DFT results

Formula & Symmetry & System & Theory & Remark & Result \\
\hline
SbP$_{5}$ & P2$_{1}$/m, monoclinic & (001) facet, film thickness 16.3 Å & PBEsol & - & density of states within about 0.2 eV of the Fermi level 0.114 states/eV per atom \\
La$_{2}$YPt$_{4}$Ga$_{3}$ & C222, orthorhombic & neutral Y$_{La}$ defect, pure-element reservoirs, 30-atom supercell & PET-OMAD-S (machine-learned potential) & doubtful & formation energy 0.14 eV \\
AgAl$_{5}$ & P$\bar{3}$m1, trigonal & Ni$_{Al}$ defect (site 1 of 3), 1 of 20 replaced & TM & doubtful: it includes the strain energy of another functional's geometry & substitution energy -0.76 eV \\
Mo$_{2}$P$_{3}$ & C2/m, monoclinic & - & PET-OMat-S (machine-learned potential) & - & volume 15.7 Å³ per atom \\